Simulation summary

When MgRhIn₂ [Cmcm, no. 63] is calculated with DFT-r2SCAN, the average DOS within approximately ±0.2 eV of the Fermi level is 0.338 states/eV per atom.
When YIr₄Ga₆ (001) [I-42m, no. 121] (t_film = 13.8 Å) is calculated with r2SCAN+SOC, the average DOS within approximately ±0.2 eV of the Fermi level is 0.556 states/eV per atom.
We ran DFT-HSE06 on CoNi₃Cu₂ (0001) [P-3m1, no. 164] (t_film = 12.2 Å) and found that its average DOS within approximately ±0.2 eV of the Fermi level is 0.301 states/eV per atom, its spin polarization near EF is -8.74 % and its maximum local spin moment is 2.234 Bohr magnetons.
We ran AM05 on V₃W₂Mo₃ (100) [Immm, no. 71] (t_film = 6.1 Å) and found that its average DOS within approximately ±0.2 eV of the Fermi level is 1.045 states/eV per atom.
We ran DFT-HSE06 on Cr₂Pd₂C (10-11) [R-3m, no. 166] (t_film = 7.2 Å) and found that its average DOS within approximately ±0.2 eV of the Fermi level is 0.345 states/eV per atom, its spin polarization near EF is 36.50 % and its maximum local spin moment is 2.950 Bohr magnetons.
We ran DFT-r2SCAN on Nb₅Cu (110) [P4/mmm, no. 123] (t_film = 4.7 Å) and found that its average DOS within approximately ±0.2 eV of the Fermi level is 1.229 states/eV per atom.
When CoPd [P-3m1] is calculated with DFT-HSE06, the average DOS within approximately ±0.2 eV of the Fermi level is 0.591 states/eV per atom, the spin polarization near EF is -62.99 % and the maximum local spin moment is 2.207 Bohr magnetons. When CoPd (phase not stated) is measured, the ordered moment is 2 μB (for Co, neutron diffraction).
We ran r2SCAN+rVV10 on Y₅Ag (110) [P4/mmm, no. 123] (t_film = 10.0 Å) and found that its average DOS within approximately ±0.2 eV of the Fermi level is 1.718 states/eV per atom.
When Rh₄Ni₅ (100) [I4/mmm, no. 139] (t_film = 3.9 Å) is calculated with DFT-PBEsol, the average DOS within approximately ±0.2 eV of the Fermi level is 1.759 states/eV per atom, the spin polarization near EF is -33.67 % and the maximum local spin moment is 0.960 Bohr magnetons.
We ran r2SCAN+D3(BJ)-ATM on Ta₅Pt (010) [Cmmm, no. 65] (t_film = 6.7 Å) and found that its average DOS within approximately ±0.2 eV of the Fermi level is 1.146 states/eV per atom.
We ran DFT-r2SCAN on Ca₃Ir₂Ge₄ (010) [C2/m, no. 12] (t_film = 6.4 Å) and found that its average DOS within approximately ±0.2 eV of the Fermi level is 0.352 states/eV per atom.
We ran HISS on HfZrTi₂As₂ [I4mm, no. 107] and found that its average DOS within approximately ±0.2 eV of the Fermi level is 0.372 states/eV per atom.
When SrAgCu₂Sb₂ (10-10) [P-3m1, no. 164] (t_film = 15.2 Å) is calculated with DFT-HSE06, the average DOS within approximately ±0.2 eV of the Fermi level is 0.351 states/eV per atom.
We ran DFT-r2SCAN on the (100) surface of Pd6SnTe2 [I4mm] (8.0 Å film) and found that its average DOS within approximately ±0.2 eV of the Fermi level is 0.563 states/eV per atom.
We ran DFT-r2SCAN on Ag₆Al (0001) [R-3, no. 148] (t_film = 9.3 Å) and found that its average DOS within approximately ±0.2 eV of the Fermi level is 0.296 states/eV per atom.
We ran DFT-PBEsol on Mg₄PtSi₂ (11-20) [R-3m, no. 166] (t_film = 8.8 Å) and found that its average DOS within approximately ±0.2 eV of the Fermi level is 0.448 states/eV per atom.